Q: What does PBEsol ΔSCF on r2SCAN+rVV10 geometries give for a surface Ta atom (bonded to 3 N, and to Cl of the adsorbate; level with the adsorbate-free surface's top heavy atom; one of 6 alike) beside reacted MoCl5 (split into Cl2Mo (on Ta) and 3 × Cl (on Ta)) on bare θ-TaN(0001), ending in Ta (surface concentration Γ = 1.12 nm⁻²) (remark: its lab check passed, but had no case like this; the surface is metastable, as it has a lower form; its calibration, in a metal, may not carry over; other products may be lower)?
A: The binding energy of the Ta 4f7/2 photoemission line (zero at the Fermi level, calibrated using one measured line) is 22.86 eV.